Simulation summary

PBE predicts that LaSi₂NbO₈(100) (I-4m2) (10.3 Å thin film) has an EA of 4.37 eV. SevenNet-l3i5 (machine-learned potential) predicts that Fe₂CoNi(100) (I4/mmm) (7.3 Å thin film) has a surface energy of 2.73 J/m^2.